DFT results

r2SCAN run on PdAsS (space group Pca21) finished: nearest-neighbour As–S distance = 2.27 Å, nearest-neighbour Pd–S distance = 2.50 Å
r2SCAN run on K14In4O13 (space group P21/c) finished: E above hull = 5 meV/atom, crystal binding energy relative to isolated atoms = 3.42 eV/atom, calculated density = 3.16 g/cm^3
r2SCAN run on Heusler Co2ZnGe finished: L* = 76, CIELAB a* = -4, CIE b* = 8, C* (CIELAB color) = 9
r2SCAN run on YSc3Cu4 (space group P4/mmm, tetragonal) finished: B0 = 89 GPa